{"formula": "Au2Bi", "sg": "Fd-3m", "case": "at 0.5 GPa", "xc": "rVV10", "mean density of states in a window of roughly ±0.2 eV centred on EF [states/eV per atom]": 0.238}
{"formula": "L12 Pt3Sn", "sg": "Pm-3m", "xc": "PBE", "mean density of states in a window of roughly ±0.2 eV centred on EF [states/eV per atom]": 0.298, "mean carrier speed at the Fermi energy [10⁵ m/s]": 2.997, "VRH shear modulus G [GPa]": 59.99, "E_VRH [GPa]": 163.6, "c11 [GPa]": 266.1, "c12 [GPa]": 166.4}
{"formula": "tetragonal ThIr2Si2", "sg": "No. 129", "xc": "rev-vdW-DF2", "mean density of states in a window of roughly ±0.2 eV centred on EF [states/eV per atom]": 0.510}
{"formula": "ZrNb2MoN4", "sg": "P3m1", "xc": "LDA", "mean density of states in a window of roughly ±0.2 eV centred on EF [states/eV per atom]": 0.324}
{"formula": "TaHfC2", "sg": "R-3m", "case": "on the lattice of TaNbC2", "xc": "PBEsol", "mean density of states in a window of roughly ±0.2 eV centred on EF [states/eV per atom]": 0.262, "mean carrier speed at the Fermi energy [10⁵ m/s]": 7.743, "Drude ħω_p (rms average over x, y and z) [eV]": 6.477, "in-plane Drude plasma frequency [eV]": 6.342, "Drude ħω_p (c-axis component) [eV]": 6.738, "direction-averaged ρλ [10⁻¹⁶ Ω m²]": 9.685}
{"formula": "Fe2Co7Ni", "sg": "P3m1", "xc": "PBE", "mean density of states in a window of roughly ±0.2 eV centred on EF [states/eV per atom]": 1.012, "spin polarization near EF [%]": -62.15, "maximum local spin moment [μ_B]": 2.399}
{"formula": "TiTaSiGe", "sg": "Pmm2", "case": "+0.8% biaxial strain in the (010) plane", "xc": "PBE", "mean density of states in a window of roughly ±0.2 eV centred on EF [states/eV per atom]": 0.492}
{"formula": "trigonal InAgB2C2", "sg": "No. 164", "xc": "r2SCAN", "mean density of states in a window of roughly ±0.2 eV centred on EF [states/eV per atom]": 0.172}
{"formula": "MnS2", "sg": "Pnnm", "xc": "rev-vdW-DF2", "remark": "not the ground state; doubtful", "mean density of states in a window of roughly ±0.2 eV centred on EF [states/eV per atom]": 0.347, "spin polarization near EF [%]": -45.07}
{"formula": "NaCl-type indium monotelluride", "case": "1.5 GPa", "xc": "PBE", "mean density of states in a window of roughly ±0.2 eV centred on EF [states/eV per atom]": 0.481}
{"formula": "CoNi2Si6", "sg": "P-3m1", "case": "-1.5% biaxial strain in the (0001) plane", "xc": "LDA", "mean density of states in a window of roughly ±0.2 eV centred on EF [states/eV per atom]": 0.191}
{"formula": "HfSnS2Te2", "case": "atomically thin sheet, uniaxially strained in-plane by -3%, normal to a shortest lattice vector", "xc": "RPBE", "mean density of states in a window of roughly ±0.2 eV centred on EF [states/eV per atom]": 0.266}
{"formula": "trigonal CoPtNi", "sg": "No. 156", "case": "[11-20] axis strained uniaxially by -0.75%", "xc": "PBEsol", "mean density of states in a window of roughly ±0.2 eV centred on EF [states/eV per atom]": 1.151, "mean carrier speed at the Fermi energy [10⁵ m/s]": 3.335, "spin polarization near EF [%]": -69.91, "maximum local spin moment [μ_B]": 1.797, "E(ε) − E(0) [meV atom⁻¹]": 0.762, "applied uniaxial stress (σ > 0 for tension) [GPa]": -2.701}
{"formula": "trigonal PdPtPI", "sg": "No. 156", "xc": "r2SCAN", "mean density of states in a window of roughly ±0.2 eV centred on EF [states/eV per atom]": 0.800}
{"formula": "orthorhombic ordered Hf0.5Ti0.5Si2", "sg": "No. 38", "case": "biaxially strained by +3% in the (001) plane", "xc": "WC", "mean density of states in a window of roughly ±0.2 eV centred on EF [states/eV per atom]": 0.305}
{"formula": "orthorhombic ordered NiGe0.25Si0.75", "sg": "No. 38", "case": "biaxially strained by -0.75% in the (001) plane", "xc": "r2SCAN", "mean density of states in a window of roughly ±0.2 eV centred on EF [states/eV per atom]": 0.275, "E(ε) − E(0) [meV atom⁻¹]": 1.253, "average in-plane normal stress (+ tensile, − compressive) [GPa]": -2.223}
{"formula": "La2Bi", "sg": "I4/mmm", "xc": "LDA", "mean density of states in a window of roughly ±0.2 eV centred on EF [states/eV per atom]": 1.368}
{"formula": "fluorite-type cobalt disilicide", "xc": "AM05", "mean density of states in a window of roughly ±0.2 eV centred on EF [states/eV per atom]": 0.339, "mean carrier speed at the Fermi energy [10⁵ m/s]": 7.552}
{"formula": "WReS4", "case": "atomically thin sheet, uniaxially strained in-plane by -1%, normal to a shortest lattice vector", "xc": "PBE", "mean density of states in a window of roughly ±0.2 eV centred on EF [states/eV per atom]": 0.467}
{"formula": "orthorhombic Mg2Cd", "sg": "No. 63", "xc": "LDA", "mean density of states in a window of roughly ±0.2 eV centred on EF [states/eV per atom]": 0.286}
{"formula": "γ′-Fe4C", "xc": "LAK", "mean density of states in a window of roughly ±0.2 eV centred on EF [states/eV per atom]": 0.681, "spin polarization near EF [%]": -63.24, "maximum local spin moment [μ_B]": 3.136}
{"formula": "monoclinic LuAg2RuO4", "sg": "No. 12", "xc": "WC", "mean density of states in a window of roughly ±0.2 eV centred on EF [states/eV per atom]": 0.461, "spin polarization near EF [%]": -74.59, "maximum local spin moment [μ_B]": 0.626}
{"formula": "CsCl-type cobalt monosilicide", "sg": "No. 221", "xc": "TPSS", "mean density of states in a window of roughly ±0.2 eV centred on EF [states/eV per atom]": 0.725, "spin polarization near EF [%]": -61.38, "maximum local spin moment [μ_B]": 0.668}
{"formula": "simple cubic silicon", "xc": "PBE", "mean density of states in a window of roughly ±0.2 eV centred on EF [states/eV per atom]": 0.433, "mean carrier speed at the Fermi energy [10⁵ m/s]": 13.20, "VRH shear modulus G [GPa]": 28.27, "E_VRH [GPa]": 77.66, "c11 [GPa]": 203.5, "c12 [GPa]": 51.61, "experiment": "Si (Fd-3m): shear modulus = 66.6 GPa (isotropic aggregate from single-crystal elastic constants), Young's modulus = 163 GPa (single crystal, listed for {111} crack plane)"}